DFT results

Crystal & Symmetry & Functional & Remark & ΔH$_{mix}$ relative to GeS$_{2}$ (P42/nmc) and SiS$_{2}$ (P42/nmc) [meV per atom] \\
\hline
ordered Si$_{0.75}$Ge$_{0.25}$S$_{2}$ & I-42m & HSE06+D3(BJ) & doubtful: it includes the strain energy of another functional's geometry & -0.235 \\